Computed values

hybrid DFT (HSE06) predicts that the point defect Pb$_\text{In}$ in AgInSTe (I2$_1$2$_1$2$_1$) (sublattice concentration 1/8) (remark: doubtful: it includes the strain energy of another functional's geometry) has a substitution energy of 1.41 eV.
hybrid DFT (HSE06) gives Rb$_2$OsCl$_4$Br$_2$ (I4/mmm) a magnetic moment of 0.22 μ_B/atom.
HISS gives TbTaO4 (C2/c) a magnetic moment of 1.00 μ_B/atom.
DFT (r2SCAN) predicts that the point defect Se$_\text{Ge}$ in scheelite ZrGeO$_4$ (sublattice concentration 1/4) has a theoretical largest energy gap near the Fermi level of 3.240 eV and a theoretical E$_{LUMO}$ − E$_{HOMO}$ of 3.240 eV.
hybrid DFT (HSE06) gives Al substituting for Ge in MnGaGe (P4/nmm) (1 in 8) (remark: doubtful) a substitution energy of -0.06 eV.
hybrid DFT (HSE06) gives the (110) surface plane of niobium ruthenium germanide NbRu$_3$Ge$_2$ (P4/mmm) (8.5 Å thick) (remark: doubtful: it includes the strain energy of another functional's geometry) a surface energy σ of 1.68 J/m2.
hybrid DFT (HSE06) gives Pt substituting for Cu in CuAu-ordered CuInS2 (P-4m2) (1 in 8) (remark: doubtful: it includes the strain energy of another functional's geometry) a substitution energy of 2.27 eV.
DFT (r2SCAN) gives neutral antisite vanadium on the tantalum sublattice in tantalum niobium vanadium nitride Ta$_2$Nb$_2$VN$_5$ (P$\bar{6}$m2) (40 atoms/cell) a mean radial displacement of the defect's first coordination shell (positive outward) of -0.026 Å and a maximum host-atom displacement Δr$_{max}$ of 0.047 Å.
DFT-LDA predicts that the neutral point defect V$_\text{Se}$ (site 5 of 5) in ordered MoS$_{0.25}$Se$_{1.25}$Te$_{0.5}$ (P1) (24-atom simulation cell, with respect to the elemental phases) (remark: doubtful: it includes the strain energy of another functional's geometry) has an energy of formation of 3.45 eV.
MACE-MPA-0 (machine-learned potential) predicts that Pt$_2$NiZn intermetallic (I4/mmm) has a shear modulus (VRH average) of 67.75 GPa, an E$_{VRH}$ of 182.2 GPa, a second-order elastic constant C$_{11}$ of 263.2 GPa, a second-order elastic constant C$_{12}$ of 148.9 GPa, a second-order elastic constant C$_{13}$ of 173.6 GPa and a second-order elastic constant C$_{33}$ of 245.0 GPa.
hybrid DFT (HSE06) predicts that a neutral V-on-Pd antisite (14-fold site) in V3Pd4 (P6/mmm) (28-atom cell) has an electronic DOS in a window of about ±0.4 eV centered on the Fermi energy of 0.651 states/eV per atom.
r2SCAN+D3(BJ) gives a two-dimensional crystal of LiH$_2$N (C2/c) (2 layers thick) an ionization potential (IP) of 4.56 eV.